DFT results

1. zinc-blende cadmium(II) telluride, pair made of a Te vacancy and a Te vacancy, charge +2, atom: Cd with 3 Te at 2.74 to 2.78 Å, 3.6 Å from the defect: r2SCAN ΔSCF (remark: such values missed their lab check, which had only other elements) core-level Cd 3d binding-energy shift (relative to the perfect crystal) 0.98 eV, initial-state part of the Cd 3d shift (relative to the perfect crystal) 0.91 eV, final-state (screening) part of the Cd 3d shift (relative to the perfect crystal) 0.07 eV